Calculations on MgPdF4 [Cmmm, #65] with MACE-MPA-0 (machine-learned potential) yield a lowest optical phonon at the zone centre (negative if imaginary) of 64.02 cm⁻¹.